{"compound": "Pt₆Ni₅Si", "space_group": "C2/m, No. 12", "system": "Ag_Ni (site 3 of 3), 1 in 15", "method": "DFT (r2SCAN)", "remark": "doubtful", "mean density of states in a window of roughly ±0.4 eV centred on EF [states/eV per atom]": 0.761, "total spin magnetic moment of the cell [Bohr magnetons]": 16.57}
{"compound": "Ti₃Ge", "space_group": "Pm3̄n, No. 223", "method": "hybrid DFT (HSE06)", "mean density of states in a window of roughly ±0.4 eV centred on EF [states/eV per atom]": 1.080}
{"compound": "MgIn₉Ga₂", "space_group": "P4/mmm, No. 123", "method": "DFT-LDA", "mean density of states in a window of roughly ±0.4 eV centred on EF [states/eV per atom]": 0.442}
{"compound": "Zr₃Ti₄N₇", "space_group": "R3̄m, No. 166", "system": "vanadium substituting for Zr (site 2 of 2), 16.7% V", "method": "DFT (r2SCAN)", "mean density of states in a window of roughly ±0.4 eV centred on EF [states/eV per atom]": 0.415}
{"compound": "In2PAs", "space_group": "P4/mmm", "system": "Se substituting for As, 1 in 8", "method": "hybrid DFT (HSE06)", "mean density of states in a window of roughly ±0.4 eV centred on EF [states/eV per atom]": 0.362}
{"compound": "ordered Sn₀.₄Si₀.₁Ge₀.₅", "space_group": "Cm, No. 8", "method": "hybrid DFT (HSE06)", "mean density of states in a window of roughly ±0.4 eV centred on EF [states/eV per atom]": 0.032}
{"compound": "Fe₂AlGe", "space_group": "P4/mmm, No. 123", "system": "Fe_Al⁰, 32-atom cell", "method": "MS-B86bl", "mean density of states in a window of roughly ±0.4 eV centred on EF [states/eV per atom]": 0.721, "degree of spin polarisation around EF [%]": 0.96, "highest spin magnetic moment among all atomic sites [Bohr magnetons]": 2.370}
{"compound": "A15 Ta₃Sn", "system": "W_Ta, 1 in 24", "method": "r2SCAN+SOC", "mean density of states in a window of roughly ±0.4 eV centred on EF [states/eV per atom]": 0.911}
{"compound": "TaNb2WS8", "space_group": "Pmm2", "system": "P substituting for S (next to 1 Nb and 2 Ta), 1 in 16", "method": "rVV10", "mean density of states in a window of roughly ±0.4 eV centred on EF [states/eV per atom]": 0.573}
{"compound": "TaW₃S₅Te₃", "space_group": "Pm, No. 6", "system": "P_S (site 2 of 5), 1 in 10", "method": "DFT (r2SCAN)", "mean density of states in a window of roughly ±0.4 eV centred on EF [states/eV per atom]": 0.353}
{"compound": "FePd₅Sb", "space_group": "P4/mmm, No. 123", "system": "Fe_Pd⁰ (10-fold site), 28-atom cell", "method": "DFT (PBEsol)", "mean density of states in a window of roughly ±0.4 eV centred on EF [states/eV per atom]": 0.570, "degree of spin polarisation around EF [%]": -4.99, "total spin magnetic moment of the cell [Bohr magnetons]": 1.668, "highest spin magnetic moment among all atomic sites [Bohr magnetons]": 3.433}
{"compound": "Ir5In2Sn5", "space_group": "I4mm", "system": "neutral Sn vacancy (site 1 of 2), 36-atom cell", "method": "r2SCAN+SOC", "remark": "doubtful: the average over energy may be far from the value at the Fermi level itself, and can even change the other way", "mean density of states in a window of roughly ±0.4 eV centred on EF [states/eV per atom]": 0.402}
{"compound": "Fe₆CoSi", "space_group": "P4/mmm, No. 123", "system": "Al_Si, 1 in 4", "method": "DFT (PBEsol)", "remark": "doubtful: the average over energy may be far from the value at the Fermi level itself, and can even change the other way", "mean density of states in a window of roughly ±0.4 eV centred on EF [states/eV per atom]": 0.889, "degree of spin polarisation around EF [%]": -8.10}
{"compound": "1T-TiSe₂", "system": "Re_Ti, 25% Re", "method": "rVV10", "mean density of states in a window of roughly ±0.4 eV centred on EF [states/eV per atom]": 0.590}
{"compound": "Hf4O", "space_group": "C2/c", "system": "W substituting for Hf (14-fold site), 1 in 24", "method": "BEEF-vdW", "mean density of states in a window of roughly ±0.4 eV centred on EF [states/eV per atom]": 0.636}
{"compound": "RhSn₂", "space_group": "I4/mcm, No. 140", "method": "rev-vdW-DF2", "mean density of states in a window of roughly ±0.4 eV centred on EF [states/eV per atom]": 0.409}
{"compound": "TaSnSe₂", "space_group": "P6₃/mmc, No. 194", "method": "hybrid DFT (HSE06)", "remark": "doubtful", "mean density of states in a window of roughly ±0.4 eV centred on EF [states/eV per atom]": 0.326}
{"compound": "Ta₂TiSi₂C₅", "space_group": "P3m1, No. 156", "system": "N_C (next to 4 Si), 1 in 15", "method": "hybrid DFT (HSE06)", "mean density of states in a window of roughly ±0.4 eV centred on EF [states/eV per atom]": 0.283}
{"compound": "Nb₅Si₃", "space_group": "P6₃/mcm, No. 193", "system": "Na_Nb (8-fold site), 1 in 20", "method": "hybrid DFT (HSE06)", "mean density of states in a window of roughly ±0.4 eV centred on EF [states/eV per atom]": 0.484}
{"compound": "δ-Cr", "system": "Be_Cr (12-fold site), 1 in 32", "method": "OFR2", "mean density of states in a window of roughly ±0.4 eV centred on EF [states/eV per atom]": 0.793}
{"compound": "Zr5Cu2Ga", "space_group": "I4/mmm", "method": "DFT (PBEsol)", "mean density of states in a window of roughly ±0.4 eV centred on EF [states/eV per atom]": 0.815}
{"compound": "MgCoB", "space_group": "P4/nmm", "system": "neutral Mg vacancy, 24-atom cell", "method": "HSE12s", "mean density of states in a window of roughly ±0.4 eV centred on EF [states/eV per atom]": 0.234}
{"compound": "Ti2InAl", "space_group": "P4/mmm", "method": "HISS", "mean density of states in a window of roughly ±0.4 eV centred on EF [states/eV per atom]": 0.480, "G_Hill [GPa]": 80.83, "Hill Young's modulus EH [GPa]": 197.8, "elastic constant C11 [GPa]": 241.6, "elastic constant C12 [GPa]": 61.80, "elastic constant C13 [GPa]": 67.99}
{"compound": "HfZrTi₃N₅", "space_group": "R3m, No. 160", "system": "C_N (site 3 of 5), 5% C", "method": "MS-PBEl", "mean density of states in a window of roughly ±0.4 eV centred on EF [states/eV per atom]": 0.356}
{"compound": "V₃WAl₂C₂", "space_group": "P3m1, No. 156", "system": "neutral vanadium-on-Al antisite defect (next to 6 Al, 3 V and 3 W), 32-atom cell", "method": "r2SCAN+SOC", "mean density of states in a window of roughly ±0.4 eV centred on EF [states/eV per atom]": 0.555}
{"compound": "TaNi₅", "space_group": "F4̄3m, No. 216", "system": "Ni_Ta⁰, 24-atom cell", "method": "DFT (r2SCAN)", "mean density of states in a window of roughly ±0.4 eV centred on EF [states/eV per atom]": 0.998, "degree of spin polarisation around EF [%]": -37.05}
{"compound": "CaYSe₂", "space_group": "P4/mmm, No. 123", "system": "S_Se (next to 4 Ca and 2 Y), 5% S", "method": "DFT (r2SCAN)", "mean density of states in a window of roughly ±0.4 eV centred on EF [states/eV per atom]": 0.304}
{"compound": "Fe₂S₃N", "space_group": "Pm, No. 6", "method": "DFT-LDA", "mean density of states in a window of roughly ±0.4 eV centred on EF [states/eV per atom]": 0.528, "degree of spin polarisation around EF [%]": -28.10, "highest spin magnetic moment among all atomic sites [Bohr magnetons]": 0.846}
{"compound": "Sr₂PtPd₃", "space_group": "R3̄m, No. 166", "method": "DFT-LDA", "mean density of states in a window of roughly ±0.4 eV centred on EF [states/eV per atom]": 0.497}
{"compound": "CaPtPdAl₂", "space_group": "P4/nmm, No. 129", "method": "OFR2", "mean density of states in a window of roughly ±0.4 eV centred on EF [states/eV per atom]": 0.482}
{"compound": "Pt₂Sn", "space_group": "I4/mmm, No. 139", "method": "vdW-DF2", "mean density of states in a window of roughly ±0.4 eV centred on EF [states/eV per atom]": 0.357}
{"compound": "Y4PdAg2Ga", "space_group": "R-3m", "system": "In substituting for Ga, 1 in 4", "method": "hybrid DFT (HSE06)", "mean density of states in a window of roughly ±0.4 eV centred on EF [states/eV per atom]": 0.526}